DFT results

The reaction [C4H9S]* + InMe3 → Me* + [C4H9S]InMe2* (InMe3 = trimethylindium) at a full inhibitor layer of butanethiol (bound by BuSH → C4H9S* + ½ H2; 5.9 per nm²), less one molecule per cell, on bare Mo(110) (1.54 nm² cell) was studied in optB88-vdW//r²SCAN+rVV10 (remark: not checked against measurements; other bonds change too; the separated products may be too high), where its ΔE_rxn (separated reactants → separated products) equals 1.62 eV. the reaction Al(hfac)(CH3)* → Al(hfac)* + CH3* on Ru(0001) (hfac: hexafluoroacetylacetonate) was studied in r²SCAN+rVV10//rev-vdW-DF2 (remark: this method puts whole depositions too far uphill), where its reaction energy relative to isolated adsorbed species, without coadsorbate interactions equals 0.10 eV. The reaction W(CO)6 → W(CO)5* + CO on amorphous SiO2 with 4.1 OH per nm² (1.45 nm² cell) was studied in optB88-vdW//r²SCAN+rVV10 (remark: not checked against measurements; one patch of a glass that a learned potential made; the slab has a lower form), where its energy of the adsorbed products relative to the separated reactants equals 0.05 eV, its ΔE_rxn (separated reactants → separated products) equals 0.19 eV and its E_des of the gaseous product equals 0.13 eV. surface decomposition of SiBr2I* to SiBr2* + I* on the Si termination of tetragonal-phase MoSi2(112) was studied in rev-vdW-DF2 (remark: not checked against measurements), where its reaction energy relative to isolated adsorbed species, without coadsorbate interactions equals -0.44 eV.